First-principles data

Crystal	Space group	Theory	Remark	Result
Bi4S3	R-3m	HSE06+D3(BJ)	-	calculated band gap 0.00 eV
Ti5HfN6	P4/mmm, no. 123	r2SCAN+SOC	-	formation energy -1.92 eV atom⁻¹
CdNa2GeS4	I-4, no. 82	SCAN+rVV10	-	calculated band gap 2.79 eV
Ga5B3P8	R3m	PET-MAD-S 1.6 (machine-learned potential)	without LO-TO splitting	highest-frequency Γ mode without LO–TO splitting 721 1/cm
PbLa2CdO6	R3, no. 146	LAK	-	electron effective mass 0.61 mₑ
Al3Gd2LaTe6	P1, no. 1	PBEsol	-	average distance from Gd to its 9 nearest neighbors 3.173 Å
platinum diselenide (PtSe2)	Fd-3m, no. 227	MS-B86bl	-	calculated minimum vertical band gap 1.143 eV
ZnMg2O3	P-6m2, no. 187	PBEsol	-	mean atomic volume 11.1 A^3/atom